Calculated properties

Formula & Space group & Method & Result \\
\hline
NaGaSe₂S₂ & P1 & r2SCAN & r2SCAN-calculated ε_inf 5.85 \\
Ba₃Mn₉Sb₂As₆ & I4̄m2 & r2SCAN+rVV10 & mean atomic volume 23.4 A^3/atom \\